r2SCAN run on LiY2Pb6 (Fm-3m) finished: highest vibration at Γ, without the longitudinal shift = 352 cm⁻¹, lowest optical vibration = 32 cm⁻¹, frequency of Y in step with its own copies = 75 cm⁻¹
r2SCAN run on ThMn2Al5 (Immm) finished: root-mean-square Fermi velocity = 4.79 10⁵ m/s, excess of the majority spin's squared plasma frequency over the minority's = 4.9 eV²
r²SCAN+D4 run on Zn2P2S6 (C2/m) finished: net magnetic moment = 0.0 μB per atom
r2SCAN run on BaNd2ZnO5 (I4/mcm) finished: density = 7.16 g/cm³, energy above competing phases = -24 meV/atom
HSE06 run on NaTiNSe (Pmmn) finished: theoretical least direct gap = 0.55 eV
r²SCAN, of the electrons alone, at long wavelengths run on NaZn2Cl5 (P2_1) finished: birefringence = 0.026, refractive index = 1.646
r2SCAN run on Rb2AuTl (I4/mmm), spin polarisation off finished: volume = 38 Å³ per atom
r2SCAN run on CaNi2P4 (I4/mmm) finished: net magnetic moment = 0.0 μB per atom